reaction Ru(tmm)(CO)* → Ru(tmm)* + CO* on Ru(0001), tmm: trimethylenemethane by rev-vdW-DF2 (remark: this method missed its lab check) => E_TS − E_IS, with the adsorbed reactant as initial state 0.48 eV